First-principles data

With DFT (r2SCAN), we obtain for Ba3Hf3Al2C2 (P-4m2) an electronic density of states near the Fermi level (within about 0.2 eV) of 0.468 states/eV per atom. Calculations on bcc Fe (Im-3m) with DFT (r2SCAN) yield an electronic density of states near the Fermi level (within about 0.2 eV) of 0.750 states/eV per atom, a ⟨vF⟩ of 4.435 10⁵ m/s, a spin polarization near the Fermi level of -67.43 %, a shear modulus (VRH average) of 66.97 GPa, a Young's modulus (Voigt–Reuss–Hill average) of 179.1 GPa and a second-order elastic constant C11 of 232.7 GPa. Measurements on it find a shear modulus of 82 GPa (polycrystal, electrolytic), a Young's modulus of 207 GPa (ingot iron) and a C11 of 243.1 GPa (bcc). Calculations on C2 Hf1 Ta1 (P4/mmm) with DFT-PBEsol yield an electronic density of states near the Fermi level (within about 0.2 eV) of 0.268 states/eV per atom and a ⟨vF⟩ of 8.021 10⁵ m/s. Calculations on Cu2 In1 Sb1 (Pmma) with DFT (LDA) yield an electronic density of states near the Fermi level (within about 0.2 eV) of 0.328 states/eV per atom. Calculations on Al1 Mn1 Pt1 Sn1 (F-43m) (on the lattice of MnNiAlSn) with DFT-PBEsol yield an electronic density of states near the Fermi level (within about 0.2 eV) of 0.673 states/eV per atom, a ⟨vF⟩ of 2.713 10⁵ m/s, a spin polarization near the Fermi level of -67.52 % and a largest on-site spin moment of 3.282 Bohr magnetons. Calculations on Ge1 Ti1 Y1 (P4/nmm) with DFT-PBE yield an electronic density of states near the Fermi level (within about 0.2 eV) of 1.056 states/eV per atom. With DFT-PBE, we obtain for As1 Nb1 P1 Ta1 (Cm) (-2.25% biaxial strain in the (010) plane, other dimensions held) an electronic density of states near the Fermi level (within about 0.2 eV) of 0.151 states/eV per atom, a ΔE vs. the undeformed cell of 22.54 meV atom⁻¹ and a mean biaxial stress (tension positive) of -9.820 GPa. With DFT-PBE, we obtain for La1 O6 Rb1 Ru2 (P4/mmm) an electronic density of states near the Fermi level (within about 0.2 eV) of 0.696 states/eV per atom, a spin polarization near the Fermi level of 9.77 % and a largest on-site spin moment of 0.277 Bohr magnetons. Calculations on C2 Cr1 Ta1 (P-6m2) (at 10 GPa) with RPBE+SOC yield an electronic density of states near the Fermi level (within about 0.2 eV) of 0.638 states/eV per atom and a ⟨vF⟩ of 3.648 10⁵ m/s. Calculations on Si4 Ta1 Ti2 V1 (Pmmm) (-3.6% biaxial strain in the (001) plane) with WC yield an electronic density of states near the Fermi level (within about 0.2 eV) of 0.567 states/eV per atom. Calculations on ZnTlGe (P63mc) with DFT-PBEsol yield an electronic density of states near the Fermi level (within about 0.2 eV) of 0.419 states/eV per atom. With DFT-PBE, we obtain for C1 N4 Ta4 V1 (Cm) (-1.5% uniaxial strain along [001]) an electronic density of states near the Fermi level (within about 0.2 eV) of 0.404 states/eV per atom, a ΔE vs. the undeformed cell of 3.840 meV atom⁻¹ and a uniaxial stress (+ tensile, − compressive) of -7.364 GPa.